| Crystal | Symmetry | Case | Functional | Remark | Result |
|---|---|---|---|---|---|
| C | Fd-3m | Zn on C's site, charge -2, no free-carrier scattering, 1e20 defects/cm³ | HSE06 (partly with r2SCAN force constants) + T-matrix and Boltzmann transport | the same calculation in r2SCAN missed its lab check on dopants that give free carriers; from a small supercell, whose images affect the defect strongly | average inverse phonon lifetime due to defects at 4 THz 1.5 ns⁻¹; average inverse phonon lifetime due to defects at 6 THz 23 ns⁻¹; average inverse phonon lifetime due to defects at 8 THz 720 ns⁻¹; average inverse phonon lifetime due to defects at 12 THz 76 ns⁻¹; average inverse phonon lifetime due to defects at 16 THz 110 ns⁻¹; average inverse phonon lifetime due to defects at 24 THz 110 ns⁻¹ |
| diamond-cubic germanium | Fd3̄m | Te_Ge defect, charge state +2, free-carrier scattering neglected, defect concentration 1 × 10²⁰ cm⁻³ | HSE06 (partly with r2SCAN force constants) + T-matrix and Boltzmann transport | the same calculation in r2SCAN missed its lab check on dopants that give free carriers; from a small supercell, whose images affect the defect strongly | average inverse phonon lifetime due to defects at 0.5 THz 0.017 ns⁻¹; average inverse phonon lifetime due to defects at 1 THz 0.36 ns⁻¹; average inverse phonon lifetime due to defects at 1.5 THz 3.7 ns⁻¹; average inverse phonon lifetime due to defects at 2 THz 40 ns⁻¹; average inverse phonon lifetime due to defects at 3 THz 23 ns⁻¹; average inverse phonon lifetime due to defects at 4 THz 15 ns⁻¹ |